DFT results

aqueous [Sc(C2O4)2(H2O)3]⁻ ion, pentagonal bipyramidal, singlet, ligand bound by 4 carboxyl O; ligand, in any protonation state: oxalate | B3LYP-D4/C-PCM with 12 explicit outer waters | mean coordination bond length ⟨Sc–O(carboxyl)⟩: 2.171 angstrom | average Sc–OH₂ bond length: 2.202 angstrom | n_HB donated to outer-shell waters: 6 | number of HOH···solute hydrogen bonds from the outer waters: 8